DFT results

With LDA, we obtain for Pb<sub>2</sub>ZrTiO<sub>6</sub> in P4/mmm (remark: doubtful) a conduction-band effective mass of 0.71 m_e.
With PBEsol, we obtain for Cu<sub>2</sub>GaAlO<sub>4</sub> in P-3m1 (-1% strain applied along the [0001] axis) a conduction-band effective mass of 0.56 m_e.
Calculations on ordered In0.25Ga0.25Al0.5N in P-42m, #111 ((100) in-plane biaxial strain of +1.5%) with LDA yield a conduction-band effective mass of 0.22 m_e.
With PBEsol, we obtain for NaInS2 in Pna21 a conduction-band effective mass of 0.28 m_e.
Calculations on W<sub>3</sub>MoSe<sub>12</sub> in P4 with r2SCAN yield a conduction-band effective mass of 0.84 m_e.
Calculations on Sc3YB2N6 in Cm (-1% biaxial strain in the (100) plane) with PBEsol yield a conduction-band effective mass of 1.19 m_e.
With PBE, we obtain for Sn2Si3C5 in R3m a conduction-band effective mass of 0.33 m_e.
Calculations on Sr<sub>2</sub>HfPbO<sub>6</sub> in Fm-3m with r2SCAN (remark: doubtful) yield a conduction-band effective mass of 0.35 m_e.
With r2SCAN+D3(BJ), we obtain for Sn<sub>5</sub>MgO<sub>6</sub> in P4mm (biaxially strained by +1.6% in the (001) plane) a conduction-band effective mass of 0.37 m_e.
Calculations on HfSn<sub>3</sub>O<sub>8</sub> in P2 (same cell size and shape as HfTi<sub>3</sub>O<sub>8</sub>) with optB88-vdW yield a conduction-band effective mass of 0.32 m_e.
Calculations on GeSi<sub>2</sub>O<sub>6</sub> in C222 with GLLB-SC yield a conduction-band effective mass of 0.60 m_e.
With GLLB-SC, we obtain for Al<sub>8</sub>P<sub>7</sub>As in Cm (biaxially strained by +1% in the (010) plane) (remark: doubtful) a conduction-band effective mass of 0.23 m_e.
Calculations on BiSbSTe<sub>2</sub> in R3m (biaxially strained by -1.2% in the (0001) plane) with LDA (remark: doubtful) yield a conduction-band effective mass of 0.13 m_e.
With PBE, we obtain for Cd<sub>2</sub>SnSiO<sub>6</sub> in R3 a conduction-band effective mass of 0.20 m_e.
With rev-vdW-DF2, we obtain for H2O in P42nm (+1.2% uniaxial strain along [001]) a conduction-band effective mass of 0.45 m_e.
Calculations on YAlO<sub>3</sub> perovskite (+1% strain applied along the [001] axis) with PBEsol (remark: doubtful) yield a conduction-band effective mass of 1.43 m_e.
Calculations on TaNbO5 in Pmc21 (+1.5% uniaxial strain along [010]) with AM05 (remark: doubtful) yield a conduction-band effective mass of 1.05 m_e.
Calculations on Zn2SnGeN4 in Pc with PBE+D3 yield a conduction-band effective mass of 0.11 m_e.
Calculations on a sheet of WMo3SSe7 with WC yield a conduction-band effective mass of 0.45 m_e.
With PBE+D3(BJ), we obtain for ZnPb<sub>3</sub>O<sub>4</sub> in P4mm (uniaxial ε_[100] = +1%, ε<sub>⊥</sub> = 0) (remark: doubtful) a conduction-band effective mass of 0.53 m_e.
Calculations on NaLi<sub>2</sub>Bi<sub>3</sub>S<sub>6</sub> in C2/m with PBE yield a conduction-band effective mass of 0.26 m_e.
With PBEsol, we obtain for CdZn<sub>4</sub>O<sub>5</sub> in Cm (biaxially strained by -0.8% in the (001) plane) (remark: doubtful: the gap is so narrow that the bands may be inverted) a conduction-band effective mass of 0.06 m_e.
Calculations on LaY<sub>3</sub>O<sub>6</sub> in R3 ((0001) in-plane biaxial strain of +2.4%, no out-of-plane cell relaxation) with PBE yield a conduction-band effective mass of 0.54 m_e.
Calculations on MgCd<sub>3</sub>Se<sub>4</sub> in Amm2 (-3% strain applied along the [100] axis) with r2SCAN yield a conduction-band effective mass of 0.13 m_e.
With PBE+D3(BJ), we obtain for Al4Se3S in P3m1 (-3% biaxial strain in the (0001) plane) (remark: doubtful) a conduction-band effective mass of 0.94 m_e.
With PBE+D3(BJ), we obtain for Ga<sub>5</sub>PAs<sub>4</sub> in R3m (biaxially strained by +1% in the (0001) plane) a conduction-band effective mass of 0.04 m_e.
With PBEsol, we obtain for KAg<sub>2</sub>PS<sub>4</sub> in I-42m a conduction-band effective mass of 0.23 m_e.
With PBEsol, we obtain for YScGa<sub>2</sub>O<sub>6</sub> in P2<sub>1</sub>/c ((001) in-plane biaxial strain of -3%, no out-of-plane cell relaxation) a conduction-band effective mass of 0.40 m_e.
With PBE+D3(BJ), we obtain for Mg3Zn5O8 in P3m1 a conduction-band effective mass of 0.26 m_e.
Calculations on Ba2ScNbO6 in Pmm2 with PBE yield a conduction-band effective mass of 0.93 m_e.
With rVV10, we obtain for CrMo<sub>3</sub>O<sub>12</sub> in Pm (-0.5% strain applied along the [010] axis) (remark: doubtful: the k-points may have missed a band edge, or a crossing of bands) a conduction-band effective mass of 1.49 m_e.
Calculations on ScCu2GaO4 in P-3m1 (+1.5% biaxial strain in the (0001) plane) with PBEsol yield a conduction-band effective mass of 0.47 m_e.